1. Sr3GeO5 (I4cm): DFT-HSE06 calculated band-gap energy 4.47 eV
2. MgSr2As2 (Ibam, no. 72): r²SCAN+rVV10 bulk modulus 46 GPa
3. ordered CdTe0.75Se0.25 (Pmm2, no. 25), temperature: 300, mass of: Cd, mass: 24.3: Boltzmann equation in r²SCAN+rVV10, with Cd's mass set to 24.3 average lattice thermal conductivity at 300 K (BTE, r2SCAN) with the atomic mass of one element changed 4.92 W m-1 K-1, r2SCAN Boltzmann-transport lattice thermal conductivity κl along the best-conducting direction at 300 K after mass substitution on one element 5.36 W m-1 K-1, minimum over directions of the lattice thermal conductivity κl at 300 K from r2SCAN Boltzmann transport with mass substitution on one element 4.49 W m-1 K-1, lattice thermal conductivity anisotropy κ_max/κ_min at 300 K with one element's mass changed (BTE, r2SCAN) 1.19, mean phonon thermal conductivity of the isotopically pure crystal at 300 K from the Boltzmann transport equation in r2SCAN, with the mass of one element altered 5.00 W m-1 K-1, mean phonon Γ/ω at 300 K (r2SCAN BTE, atomic mass of one species altered) 2.16 %
4. MgB2O4 (Pbcn, no. 60), temperature: 300: Boltzmann equation in the hybrid HSE06 average lattice thermal conductivity at 300 K (HSE06) 6.68 W m-1 K-1, HSE06 Boltzmann-transport lattice thermal conductivity κl along the poorest-conducting direction at 300 K 3.73 W m-1 K-1, ratio of κL along the most conductive direction to that along the least conductive at 300 K (Boltzmann transport, HSE06) 3.24, average phonon linewidth-to-frequency ratio at 300 K from the Boltzmann transport equation with HSE06 2.19 %, off-diagonal share of the lattice thermal conductivity at 300 K in an HSE06 BTE calculation 8.96 %
5. TcCo2Ga4 (P4/mmm): r²SCAN+DMFT at 600 K with a fixed double counting, paramagnetic, with an assumed rate for phonons (remark: with mostly assumed scattering) ρ(T = 600 K) calculated within DMFT 44 μΩ cm, Seebeck coefficient S at T = 600 K from dynamical mean-field theory -34.5 uV/K
6. Hf4C3N (R-3m, no. 166): DFT-r2SCAN r2SCAN resistivity of a square wire of width 8 nm at 300 K 32.5 μΩ cm
7. Y2Ge (P-62m): DFT-r2SCAN largest local moment 0.49 μB, saturation magnetisation μ_0M_s 0.30 T, absolute value of the spin polarization at EF 80 %, lowest energy among non-FM spin configurations, referenced to FM 36 meV per magnetic atom
8. Re3Mo (Fm-3m, no. 225): DFT-r2SCAN calculated band-gap energy 0.00 eV
9. ZnCd2Te3(132) surface (Imm2, no. 44): r²SCAN+rVV10 γ_surf 0.39 J m⁻²
10. Ti2ReHg (Fm-3m), (100) surface: r²SCAN+rVV10 WF 4.03 eV
11. Co2KAs2 (I4/mmm, no. 139): r²SCAN+rVV10 total magnetic moment per atom 0.00 μB/atom
12. Hf2O (Pnnm, no. 58): DFT-r2SCAN total magnetic moment per atom 0.00 μB/atom